{"compound": "GaN", "system": "+1.5% biaxial strain parallel to (11-20)", "method": "PBEsol", "wavenumber of the lowest-lying optical phonon at the Brillouin zone centre (negative if imaginary) [1/cm]": 151.7}
{"compound": "hexagonal K5AgTe3", "space_group": "P-62m, no. 189", "method": "PBEsol", "wavenumber of the lowest-lying optical phonon at the Brillouin zone centre (negative if imaginary) [1/cm]": 22.29}
{"compound": "trigonal Mg2ZnO3", "space_group": "P-3m1, no. 164", "system": "uniaxial strain ∥ [0001]: +0.8%", "method": "r2SCAN+D4", "wavenumber of the lowest-lying optical phonon at the Brillouin zone centre (negative if imaginary) [1/cm]": 140.5, "ε_∞ (isotropic average)": 3.453, "orientationally averaged refractive index in the long-wavelength limit": 1.858, "Δn (n_e − n_o)": -0.012}
{"compound": "tetragonal WGe2", "space_group": "I4/mmm, no. 139", "system": "pressurized to 3 GPa", "method": "PET-MAD-S 1.6 (machine-learned potential)", "wavenumber of the lowest-lying optical phonon at the Brillouin zone centre (negative if imaginary) [1/cm]": 174.8}
{"compound": "monoclinic ordered Ta0.5Nb0.5VO5", "space_group": "Pm, no. 6", "method": "PBEsol", "wavenumber of the lowest-lying optical phonon at the Brillouin zone centre (negative if imaginary) [1/cm]": 34.31, "ε_∞ (isotropic average)": 5.654, "orientationally averaged refractive index in the long-wavelength limit": 2.378}
{"compound": "In4P2AsSb", "space_group": "P-42m", "method": "PBE", "wavenumber of the lowest-lying optical phonon at the Brillouin zone centre (negative if imaginary) [1/cm]": 48.73}
{"compound": "ZnCd3Te4", "space_group": "P-43m", "method": "PBE+D3(BJ)", "wavenumber of the lowest-lying optical phonon at the Brillouin zone centre (negative if imaginary) [1/cm]": 29.58}
{"compound": "cubic ScN", "system": "biaxially strained by +2.4% in the (001) plane, cell otherwise fixed", "method": "PBEsol", "wavenumber of the lowest-lying optical phonon at the Brillouin zone centre (negative if imaginary) [1/cm]": 226.7}
{"compound": "Cd3S2Se", "space_group": "I-4m2", "method": "PBEsol", "wavenumber of the lowest-lying optical phonon at the Brillouin zone centre (negative if imaginary) [1/cm]": 43.02}
{"compound": "antifluorite Ir2P", "method": "MACE-MPA-0 (machine-learned potential)", "wavenumber of the lowest-lying optical phonon at the Brillouin zone centre (negative if imaginary) [1/cm]": 183.9}
{"compound": "TaSe2", "system": "ultrathin sheet", "method": "PET-OMat-S (machine-learned potential)", "wavenumber of the lowest-lying optical phonon at the Brillouin zone centre (negative if imaginary) [1/cm]": 135.8}
{"compound": "CaCd2P2", "space_group": "P-3m1", "system": "-0.8% uniaxial strain along [11-20]", "method": "PBEsol", "wavenumber of the lowest-lying optical phonon at the Brillouin zone centre (negative if imaginary) [1/cm]": 76.97}
{"compound": "trigonal LuAlP2", "space_group": "P3m1, no. 156", "method": "PET-OMAD-S (machine-learned potential)", "wavenumber of the lowest-lying optical phonon at the Brillouin zone centre (negative if imaginary) [1/cm]": 50.27}
{"compound": "rhombohedral ordered Ge0.25Si0.75", "space_group": "R3m, no. 160", "system": "pressurized to 0.5 GPa", "method": "Tersoff (force field)", "wavenumber of the lowest-lying optical phonon at the Brillouin zone centre (negative if imaginary) [1/cm]": 144.2}
{"compound": "rhombohedral ordered In0.2Ga0.8As0.2Sb0.8", "space_group": "R3m, no. 160", "method": "PET-MAD-S 1.6 (machine-learned potential)", "wavenumber of the lowest-lying optical phonon at the Brillouin zone centre (negative if imaginary) [1/cm]": 30.13}
{"compound": "tetragonal ordered AlP0.5As0.5", "space_group": "P-4m2, no. 115", "method": "PET-OMat-S (machine-learned potential)", "wavenumber of the lowest-lying optical phonon at the Brillouin zone centre (negative if imaginary) [1/cm]": 117.4}